Simulation summary

compound & symmetry & theory & magnetization M [μB per atom] \\
\hline
Na$_2$SrCdBi$_2$ & Pmc2$_1$, no. 26 & r²SCAN & 0.00 \\
BaAl$_2$O(BO$_3$)$_2$ & R32, no. 155 & r²SCAN & 0.00 \\
Ag2Se & Cmcm & r2SCAN+rVV10 & 0.00 \\
Ti$_2$NbRe & F$\bar{4}$3m, no. 216 & r²SCAN & 0.62 \\
Zr4RhCu & I422 & r²SCAN & 0.00 \\
Ir$_2$Pt$_3$Al$_2$P & P$\bar{4}$2m, no. 111 & r²SCAN & 0.00 \\
YHg3 & P63/mmc & r2SCAN+rVV10 & 0.00 \\
ZrTiInN & P-3m1 & r²SCAN & 0.00 \\
SnI$_2$Cl$_6$ & I4/m, no. 87 & optB86b-vdW & 0.00 \\
Li2HgGeSe4 & Pmn21 & r²SCAN & 0.00 \\
Cs$_2$HgPdBr$_6$ & I4/mmm, no. 139 & rev-vdW-DF2 & 0.00 \\
KPbCl$_3$ & R$\bar{3}$, no. 148 & r2SCAN+rVV10 & 0.00 \\
Mg$_2$Ti$_2$C & R$\bar{3}$m, no. 166 & r²SCAN & 0.00 \\
Li$_2$Zn$_3$Mo$_4$N$_8$ & R$\bar{3}$m, no. 166 & PBEsol & 0.00 \\
Ti2O & R-3m & r²SCAN & 0.00 \\
LiTeI & P4$_1$, no. 76 & r2SCAN+rVV10 & 0.00 \\